First-principles data

Compound & Symmetry & Case & Method & Result \\
\hline
schafarzikite-type MgSb$_{2}$O$_{4}$ & - & - & DFT (r2SCAN) & E$_{form}$ -1.91 eV per atom \\
Al$_{2}$Zn$_{3}$Ge$_{3}$P$_{8}$ & P$\bar{4}$ & - & DFT (r2SCAN) & mass density 3.70 g/cm3; signed distance to the hull of all other phases (positive above) 7 meV per atom; E$_{coh}$ 3.54 eV per atom \\
KRbSi$_{6}$As$_{6}$ & Pmc2$_{1}$ & - & r²SCAN+rVV10 & mean atomic volume 25.5 Å3/atom \\
half-Heusler IrZrSb & - & - & HSEsol & mean atomic volume 20.4 Å3/atom \\
Ba6PbO8 & Fm-3m & - & DFT (r2SCAN) & shear modulus of elasticity 35 GPa; Young's modulus (Y) 91 GPa \\
Hf4N3 & I-43m & - & DFT (r2SCAN) & mass density 13.57 g/cm3; signed distance to the hull of all other phases (positive above) 67 meV per atom; E$_{coh}$ 7.32 eV per atom; DOS at the Fermi level 0.48 per eV per atom \\
PbBi6O12 & P-1 & - & DFT (r2SCAN) & mass density 9.27 g/cm3; signed distance to the hull of all other phases (positive above) 31 meV per atom; E$_{coh}$ 3.82 eV per atom \\
Zr$_{3}$Mg$_{4}$Y & Im$\bar{3}$m & (110) face & DFT (r2SCAN) & E$_{surf}$ 1.17 J/m2 \\